Calculated properties

According to DFT (r2SCAN), Mg3Ni4Pd2Sb3 (Imm2) has a Ni–neighbour distance averaged over the 8 closest atoms of 2.699 Å.
According to DFT-PBEsol, Sr2CuO3 (Immm) (+1.2% biaxial strain in the (001) plane) has a lowest Γ-point phonon frequency excluding acoustic modes (imaginary reported as negative) of 118.4 cm-1.
According to DFT-PBEsol, CuMoNb2Ru4 (P4/mmm) has a lowest Γ-point phonon frequency excluding acoustic modes (imaginary reported as negative) of 73.05 cm-1.
According to r2SCAN+D3(BJ), ordered SbSeBr0.25Cl0.75 (Cm) has a crystallographic density D_x of 4.786 g/cm3, an avg. NN distance r_NN of 2.806 Å, a unit cell dimension a of 25.83 Å, a lattice constant b of 3.991 Å, a c lattice constant of 6.909 Å and a conventional unit-cell parameter β of 105.5 deg.